Crystal; Space group; Theory; Remark; Enthalpy of formation [eV atom⁻¹]; expt.
cobalt gold silicide CoAuSi2; Pmn21; PBE; -; -0.1; -
orthorhombic-I HfO2; -; LDA; doubtful: it includes the strain energy of another functional's geometry; -3.9; HfO2 (monoclinic, P21/c): formation enthalpy = -1144.7 kJ/mol (298 K)
Ni6SbTe2; I4mm; WC; -; -0.1; -
aluminum indium gallium oxide Al2InGaO6; R3; MACE-MPA-0 (machine-learned potential); -; -2.5; -
cesium barium hafnium sulfide Cs2BaHfS4; P-3m1; RPBE; -; -1.4; -
lithium silver chromium fluoride LiAgCrF6; P-31c; PBE+U; -; -2.5; -
TiSSe; P63mc; PBEsol; doubtful: it includes the strain energy of another functional's geometry; -1.2; -
AuAg2In3 intermetallic; Amm2; SevenNet-0 (machine-learned potential); -; 0.0; -